Relaxed structures from a DFT study of atomic O adsorbed on Si-terminated MnP-type RhSi(011) (axes b < a < c) precovered with 15.2 Si per nm²

They can include metastable forms and reference structures, such as a clean host or a free molecule. Learned potentials proposed many of the starting structures, and made any amorphous part.

A slab (ORh48Si72), relaxed in rev-vdW-DF2 with the first 48 atoms held:
121
Lattice="13.2151 0 0 -5.5688 11.9845 0 0 0 22.5" pbc="T T F"
Si 12.645 1.027 6
Si 5.431 1.414 6
Si 7.949 4.023 6
Si 0.735 4.41 6
Si 3.253 7.019 6
Si 9.255 7.406 6
Si -1.443 10.016 6
Si 4.559 10.403 6
Rh 10.353 0.718 6.726
Rh 1.421 2.201 6.726
Rh 5.657 3.714 6.726
Rh 9.94 5.197 6.726
Rh 0.961 6.71 6.726
Rh 5.244 8.194 6.726
Rh -3.735 9.707 6.726
Rh 0.548 11.19 6.726
Rh 3.475 0.243 6.992
Rh 7.711 1.756 6.992
Rh -1.221 3.239 6.992
Rh 3.015 4.752 6.992
Rh 7.298 6.235 6.992
Rh -1.681 7.748 6.992
Rh 2.602 9.231 6.992
Rh 6.838 10.744 6.992
Si 3.701 2.543 7.718
Si 9.702 2.93 7.718
Si -0.995 5.539 7.718
Si 5.006 5.926 7.718
Si 7.524 8.535 7.718
Si 0.31 8.922 7.718
Si 2.828 11.531 7.718
Si -4.386 11.918 7.718
Si 0.161 2.173 8.795
Si 6.162 2.559 8.795
Si 8.68 5.169 8.795
Si 1.466 5.556 8.795
Si 3.984 8.165 8.795
Si -3.23 8.552 8.795
Si -0.712 11.161 8.795
Si 5.289 11.548 8.795
Rh 6.848 0.35 9.521
Rh 11.084 1.863 9.521
Rh 2.152 3.346 9.521
Rh 6.388 4.859 9.521
Rh -2.544 6.343 9.521
Rh 1.692 7.856 9.521
Rh 5.975 9.339 9.521
Rh -3.004 10.852 9.521
Rh 4.228 1.402 9.835
Rh 8.442 2.916 9.812
Rh -0.474 4.399 9.78
Rh 3.757 5.913 9.771
Rh 8.05 7.399 9.793
Rh -0.951 8.91 9.803
Rh 3.37 10.415 9.754
Rh 7.585 11.921 9.789
Si 1.044 10.105 10.445
Si 9.09 0.728 10.5
Si 1.946 1.07 10.518
Si 4.435 3.709 10.492
Si 10.459 4.073 10.483
Si -0.294 6.7 10.535
Si 5.752 7.066 10.498
Si 8.248 9.72 10.454
Si 2.206 6.718 11.55
Si 5.661 0.386 11.639
Si 11.65 0.752 11.581
Si 0.94 3.377 11.575
Si 6.935 3.723 11.629
Si 9.443 6.344 11.606
Si 4.784 9.342 11.606
Si -2.44 9.784 11.648
Rh 2.46 9.025 12.08
Rh -1.351 3.092 12.332
Rh 2.944 4.581 12.305
Rh 7.103 6.048 12.333
Rh 6.786 10.517 12.307
Rh -1.743 7.547 12.434
Rh 8.8 8.503 12.43
Rh 3.306 0.084 12.527
Rh 9.19 4.05 12.541
Rh 4.112 11.501 12.476
Rh 0.665 1.11 12.597
Rh 7.64 1.556 12.555
Rh 4.945 2.572 12.602
Rh 0.291 5.557 12.603
Rh 4.48 7.119 12.59
Rh -0.159 10.053 12.558
Si 10.024 1.78 13.299
Si 2.651 2.383 13.324
Si 5.233 4.879 13.325
Si -2.096 5.337 13.259
Si 0.601 7.867 13.347
Si 6.543 8.257 13.318
Si -4.258 10.811 13.304
Si 1.887 11.149 13.293
Si 2.894 8.184 14.258
Si -0.802 1.881 14.443
Si 6.25 1.347 14.529
Si 1.782 4.517 14.481
Si -0.885 11.462 14.486
Si -0.544 4.178 14.72
Si 3.51 6.022 14.811
Si 7.105 6.116 14.768
Si 6.597 10.359 14.771
Si 2.515 0.407 14.928
Si 8.996 4.771 14.891
Si -1.967 7.651 14.891
Si -4.036 8.712 14.87
Si 8.396 2.493 14.969
Si 4.491 11.359 14.952
Si 4.764 2.976 15.169
Si -0.24 9.295 15.217
Si 2.445 10.178 15.37
Si 10.452 1.499 15.846
Si 2.519 2.617 15.866
Si -2.177 5.478 15.891
Si 7.045 8.222 15.888
Si -4.504 10.775 15.897
Si 5.337 5.093 15.982
O 1.053 9.728 16.242

A slab (ORh48Si72), relaxed in rev-vdW-DF2 with the first 48 atoms held:
121
Lattice="13.2151 0 0 -5.5688 11.9845 0 0 0 22.5" pbc="T T F"
Si 12.645 1.027 6
Si 5.431 1.414 6
Si 7.949 4.023 6
Si 0.735 4.41 6
Si 3.253 7.019 6
Si 9.255 7.406 6
Si -1.443 10.016 6
Si 4.559 10.403 6
Rh 10.353 0.718 6.726
Rh 1.421 2.201 6.726
Rh 5.657 3.714 6.726
Rh 9.94 5.197 6.726
Rh 0.961 6.71 6.726
Rh 5.244 8.194 6.726
Rh -3.735 9.707 6.726
Rh 0.548 11.19 6.726
Rh 3.475 0.243 6.992
Rh 7.711 1.756 6.992
Rh -1.221 3.239 6.992
Rh 3.015 4.752 6.992
Rh 7.298 6.235 6.992
Rh -1.681 7.748 6.992
Rh 2.602 9.231 6.992
Rh 6.838 10.744 6.992
Si 3.701 2.543 7.718
Si 9.702 2.93 7.718
Si -0.995 5.539 7.718
Si 5.006 5.926 7.718
Si 7.524 8.535 7.718
Si 0.31 8.922 7.718
Si 2.828 11.531 7.718
Si -4.386 11.918 7.718
Si 0.161 2.173 8.795
Si 6.162 2.559 8.795
Si 8.68 5.169 8.795
Si 1.466 5.556 8.795
Si 3.984 8.165 8.795
Si -3.23 8.552 8.795
Si -0.712 11.161 8.795
Si 5.289 11.548 8.795
Rh 6.848 0.35 9.521
Rh 11.084 1.863 9.521
Rh 2.152 3.346 9.521
Rh 6.388 4.859 9.521
Rh -2.544 6.343 9.521
Rh 1.692 7.856 9.521
Rh 5.975 9.339 9.521
Rh -3.004 10.852 9.521
Rh 4.227 1.402 9.836
Rh 8.442 2.912 9.811
Rh -0.474 4.4 9.775
Rh 3.759 5.913 9.777
Rh 8.05 7.4 9.791
Rh -0.943 8.917 9.811
Rh 3.368 10.415 9.772
Rh 7.583 11.921 9.789
Si 9.094 0.725 10.518
Si 1.947 1.069 10.513
Si 4.43 3.708 10.497
Si 10.455 4.074 10.475
Si -0.289 6.696 10.517
Si 5.756 7.07 10.492
Si 8.248 9.722 10.452
Si 1.048 10.101 10.453
Si 2.218 6.716 11.541
Si 5.647 0.391 11.627
Si 11.645 0.756 11.582
Si 0.949 3.377 11.571
Si 6.932 3.727 11.621
Si 9.432 6.344 11.598
Si 4.784 9.355 11.619
Si -2.452 9.792 11.646
Rh 2.458 9.036 12.137
Rh -1.348 3.109 12.309
Rh 2.946 4.58 12.328
Rh 7.1 6.051 12.335
Rh 6.783 10.526 12.306
Rh -1.756 7.538 12.395
Rh 8.8 8.507 12.428
Rh 3.304 0.09 12.534
Rh 7.637 1.561 12.546
Rh 9.187 4.057 12.539
Rh 4.118 11.524 12.532
Rh 0.659 1.108 12.575
Rh 4.945 2.568 12.608
Rh 0.289 5.559 12.587
Rh 4.483 7.113 12.583
Rh -0.184 10.045 12.567
Si -2.096 5.342 13.243
Si 1.878 11.177 13.242
Si 10.037 1.814 13.298
Si 2.645 2.363 13.335
Si 5.243 4.868 13.321
Si 0.588 7.85 13.296
Si 6.54 8.264 13.312
Si -4.262 10.819 13.309
Si 2.92 8.07 14.26
Si -0.791 1.902 14.415
Si 6.258 1.37 14.525
Si 1.757 4.463 14.49
Si -0.848 11.461 14.498
Si -0.56 4.197 14.721
Si 3.497 5.934 14.812
Si 7.079 6.136 14.771
Si -2.007 7.669 14.838
Si 6.569 10.381 14.758
Si 8.987 4.814 14.878
Si 9.134 8.71 14.878
Si 2.559 0.367 14.95
Si 8.396 2.541 14.95
Si 4.511 11.471 15.057
Si 4.755 2.965 15.185
Si -0.232 9.269 15.198
Si 2.165 10.009 15.278
Si 10.48 1.629 15.847
Si 2.515 2.579 15.876
Si -2.185 5.515 15.883
Si 6.992 8.241 15.887
Si -4.524 10.78 15.894
Si 5.34 5.079 16.001
O 3.376 10.767 16.128

A slab (ORh48Si72), relaxed in rev-vdW-DF2 with the first 48 atoms held:
121
Lattice="13.2151 0 0 -5.5688 11.9845 0 0 0 22.5" pbc="T T F"
Si 12.645 1.027 6
Si 5.431 1.414 6
Si 7.949 4.023 6
Si 0.735 4.41 6
Si 3.253 7.019 6
Si 9.255 7.406 6
Si -1.443 10.016 6
Si 4.559 10.403 6
Rh 10.353 0.718 6.726
Rh 1.421 2.201 6.726
Rh 5.657 3.714 6.726
Rh 9.94 5.197 6.726
Rh 0.961 6.71 6.726
Rh 5.244 8.194 6.726
Rh -3.735 9.707 6.726
Rh 0.548 11.19 6.726
Rh 3.475 0.243 6.992
Rh 7.711 1.756 6.992
Rh -1.221 3.239 6.992
Rh 3.015 4.752 6.992
Rh 7.298 6.235 6.992
Rh -1.681 7.748 6.992
Rh 2.602 9.231 6.992
Rh 6.838 10.744 6.992
Si 3.701 2.543 7.718
Si 9.702 2.93 7.718
Si -0.995 5.539 7.718
Si 5.006 5.926 7.718
Si 7.524 8.535 7.718
Si 0.31 8.922 7.718
Si 2.828 11.531 7.718
Si -4.386 11.918 7.718
Si 0.161 2.173 8.795
Si 6.162 2.559 8.795
Si 8.68 5.169 8.795
Si 1.466 5.556 8.795
Si 3.984 8.165 8.795
Si -3.23 8.552 8.795
Si -0.712 11.161 8.795
Si 5.289 11.548 8.795
Rh 6.848 0.35 9.521
Rh 11.084 1.863 9.521
Rh 2.152 3.346 9.521
Rh 6.388 4.859 9.521
Rh -2.544 6.343 9.521
Rh 1.692 7.856 9.521
Rh 5.975 9.339 9.521
Rh -3.004 10.852 9.521
Rh 4.229 1.403 9.84
Rh 8.442 2.916 9.821
Rh -0.475 4.396 9.776
Rh 3.762 5.918 9.774
Rh 8.054 7.404 9.797
Rh -0.946 8.917 9.809
Rh 3.362 10.408 9.778
Rh 7.585 11.921 9.791
Si 1.042 10.104 10.44
Si 9.099 0.724 10.5
Si 1.953 1.065 10.524
Si 4.435 3.711 10.493
Si 10.456 4.076 10.482
Si -0.29 6.696 10.519
Si 5.762 7.071 10.482
Si 8.248 9.724 10.464
Si 2.211 6.715 11.541
Si 5.642 0.407 11.647
Si 11.653 0.761 11.578
Si 0.948 3.374 11.575
Si 6.936 3.742 11.632
Si 9.437 6.352 11.6
Si 4.786 9.357 11.595
Si -2.454 9.796 11.646
Rh 2.445 9.028 12.145
Rh -1.352 3.097 12.327
Rh 2.939 4.576 12.302
Rh 7.105 6.066 12.34
Rh 6.782 10.527 12.324
Rh -1.764 7.533 12.38
Rh 8.803 8.52 12.446
Rh 9.193 4.068 12.549
Rh 4.111 11.528 12.506
Rh 3.317 0.099 12.567
Rh 0.664 1.113 12.585
Rh 7.625 1.546 12.554
Rh 4.954 2.598 12.611
Rh 0.292 5.568 12.599
Rh 4.477 7.125 12.562
Rh -0.186 10.056 12.562
Si 1.843 11.184 13.214
Si 10.034 1.813 13.315
Si 2.661 2.366 13.347
Si 5.215 4.91 13.34
Si -2.086 5.346 13.261
Si 0.608 7.857 13.297
Si 6.533 8.271 13.323
Si -4.25 10.832 13.33
Si 3.089 8.235 14.264
Si -0.739 1.949 14.443
Si 1.799 4.531 14.474
Si 6.387 1.68 14.574
Si -0.892 11.209 14.595
Si -0.519 4.24 14.743
Si 7.099 6.156 14.768
Si -2.086 7.609 14.818
Si 6.686 10.395 14.778
Si 9.025 4.85 14.894
Si 3.489 6.072 14.865
Si 9.101 8.691 14.917
Si 4.672 11.48 14.942
Si 2.622 0.345 14.969
Si 8.52 2.599 15.053
O 5.863 0.236 15.225
Si 4.736 3.099 15.211
Si -0.229 8.999 15.21
Si 2.711 10.312 15.25
Si 10.561 1.581 15.892
Si 2.516 2.592 15.882
Si -2.173 5.511 15.924
Si 6.949 8.25 15.906
Si -4.461 10.787 15.926
Si 5.331 5.193 16.03
